Within scalar-relativistic r2SCAN, the Li + Sb system (two neutral atoms in free space) (lowest electronic state found, relative to the separated-atom limit) (remark: not checked against measurements) is found to have an interaction energy (0.1 Å apart) of 10195.3 eV, an interaction energy (0.125 Å apart) of 7036.4 eV, an interaction energy (0.15 Å apart) of 5133.5 eV, an interaction energy (0.2 Å apart) of 3058.6 eV, an interaction energy (0.25 Å apart) of 1959.6 eV and an interaction energy (0.3 Å apart) of 1300.5 eV. Within LAK on r2SCAN geometries, a Ga atom (bonded to 4 O; 3.37 Å from the defect) at an O vacancy (charge +2; the missing O was bonded to 1 Ga and 2 Zn; nearest metals Zn at 2.4 Å, Zn at 2.5 Å, Ga at 2.7 Å, In at 2.9 Å and Ga at 3.4 Å) in amorphous multicomponent oxide with In, Ga and Zn cations in a mole ratio of 5:1:3 (remark: such values missed their lab check; a learned potential made the glass; the sign means little, as η is near 1) is found to have a quadrupole coupling C_Q of ⁷¹Ga of 14.5 MHz. The etch step (*O)SiF3 + COF2(g) → *OCOF + SiF4(g) (COF2 breaking the last Si-O back bond; once the site has reacted with 2 HF) on amorphous SiO2 with 4.1 OH per nm² (at the Si that starts bonded to F at 1.56, F at 1.57, F at 1.57 and O at 1.60 Å, whose 1.60 Å bond breaks, 1.45 nm² cell) was studied in r2SCAN+rVV10 (remark: one patch of a glass that a learned potential made; one site of one small amorphous model; the surface is metastable, as it has a lower form), where its Si-F distance at the transition state (a bond that the reaction forms) equals 1.90 Å, its O-C distance at the transition state (a bond that the reaction forms) equals 1.64 Å, its F-C distance at the transition state (a bond that the reaction breaks) equals 1.60 Å, its Si-O distance at the transition state (a bond that the reaction breaks) equals 1.73 Å and its lower bound on the transition state's imaginary frequency equals 286 cm-1. NF2 on clean Cu(111) (molecular adsorption, coverage 1.14 nm⁻²) was studied in rev-vdW-DF2, where its shortest bond from adsorbate N to surface Cu equals 1.97 Å. Within LDA on r2SCAN+rVV10 geometries, an unsupported 8-cation-layer (011) slab cleaved from ferroelectric o-HfO2 (Pca21) (peroxide-type oxygen adsorption on both sides, 1 O per side per 37 Å² cell, polar c-axis) (remark: not checked against measurements; includes the effect of the field from its faces' net charge; it may have no barrier to the lower form; rough, as the bare film leaves this phase; only metastable) is found to have an energy change from the bare film (per O added as a peroxide, taking up O2, negative if favorable) of 0.530 eV. CH3OH adsorbed on Si-terminated PtSi(011) (axes b < a < c) was studied in rev-vdW-DF2 (remark: this method missed its lab check on binding energies), where its harmonic free energy of adsorption at 10 Pa (200 °C) equals 0.41 eV, its harmonic free energy of adsorption at 10 Pa (300 °C) equals 0.64 eV and its harmonic free energy of adsorption at 10 Pa (400 °C) equals 0.88 eV. The reaction [C2H3O2]* + Ti(NMe2)4 → NMe2* + [C2H3O2]Ti(NMe2)3* (Ti(NMe2)4 = tetrakis(dimethylamido)titanium) at a full inhibitor layer of acetic acid (bound by AcOH → C2H3O2* + ½ H2; 7.6 per nm²), less one molecule per cell, on bare Ru(0001) (1.57 nm² cell) was studied in rev-vdW-DF2//r2SCAN+rVV10 (remark: not checked against measurements), where its transition-state energy (relative to the separated reactants) equals 2.04 eV and its activation barrier (from the adsorbed state) equals 2.52 eV. Within optB88-vdW//rev-vdW-DF2, the dissociation of adsorbed Al(N(CH3)2)3F into adsorbed Al(N(CH3)2)3 and F on Al-terminated Al3Ta(110) (remark: the same calculation in rev-vdW-DF2 missed its lab check) is found to have an activation barrier from the adsorbed reactant of 0.59 eV. Within r2SCAN-D4//ωB97X-D3(BJ), the H⁻ + CH2FCH⁺ (rearranged) ion-pair channel of gas-phase CH2FCH2 under electron impact (parent molecule: 2-fluoroethyl radical) (remark: not checked against measurements) is found to have a thermochemical threshold energy at 0 K of 10.86 eV. A Zn atom (bonded to 4 O; 3.93 Å from the defect) at an O vacancy holding one H (charge -1; as H on metal; the missing O was bonded to 1 In and 3 Zn; nearest metals In at 1.4 Å, Zn at 1.8 Å, Zn at 2.1 Å, Zn at 2.7 Å and Zn at 3.3 Å) in amorphous In-Zn-O with In:Zn = 1:3 was studied in r²SCAN (remark: not checked against measurements; a learned potential made the glass; it may ionize in a larger cell; metals trap two of the electrons, and in HSE06 such forms are almost never as stable as charge +1; without the cell's charged background, about 0.2 eV higher per unit of positive charge; with the core hole its sign may differ), where its initial-state Zn 1s binding-energy shift (relative to its element's mean in the defect-free film) equals 0.06 eV and its initial-state Zn 1s binding-energy shift (relative to the same atom without the defect) equals -0.11 eV. Within rev-vdW-DF2, CH3N(C)CHCH(O)N(CH3)CH3(ads) on Co(0001) is found to have a net Bader charge on the adsorbate of -1.12 e, a work function change on adsorption (one adsorbate per 0.85 nm²) of -1.42 eV and a highest harmonic wavenumber of the adsorbate of 3043 cm-1. An O atom (bonded to 1 Ga and 2 Zn; 3.14 Å from the defect) at an O vacancy (charge +2; the missing O was bonded to 1 Ga and 3 Zn; nearest metals Ga at 2.1 Å, Zn at 2.4 Å, Zn at 2.4 Å, Zn at 2.6 Å and Zn at 2.9 Å) in amorphous multicomponent oxide with In, Ga and Zn cations in a mole ratio of 1:3:6 was studied in HSE06 on r2SCAN geometries (remark: such values missed their lab check; a learned potential made the glass; includes a lasting rearrangement of the glass), where its quadrupole coupling C_Q of ¹⁷O equals 5.10 MHz.